{"compound": "gas-phase reaction CH3CH2SH + Si(NH2)(OSiH3)3 → NH3 + Si(OSiH3)3(SCH2CH3)", "system": "second reactant: a molecular model of an amino group on oxide; surface modeled: silicon oxynitride", "method": "ωB97X-D3(BJ)", "H-S distance (reacting bond in the first reactant) [Å]": 1.34, "H-S Mayer bond order (reacting bond in the first reactant)": 0.97, "Si-N distance (reacting bond in the second reactant) [Å]": 1.70, "Si-N Mayer bond order (reacting bond in the second reactant)": 1.31, "Hirshfeld charge on the Si at the reaction site in the second reactant [e]": 0.58}
{"compound": "the gas-phase reaction CH3CH2SH + cyclo[NHSiH2NHSiH2] → CH3CH2SSiH2NHSiH2NH2", "system": "second reactant: a molecular model of a silazane ring of two Si; surface modeled: silicon nitride", "method": "ωB97X-D3(BJ)", "H-S distance (broken bond, in the product) [Å]": 3.37, "H-S Mayer bond order (broken bond, in the product)": 0.00, "H-N distance (new bond in the product) [Å]": 1.01, "H-N Mayer bond order (new bond in the product)": 0.95, "Si-S distance (new bond in the product) [Å]": 2.12, "Si-S Mayer bond order (new bond in the product)": 1.13}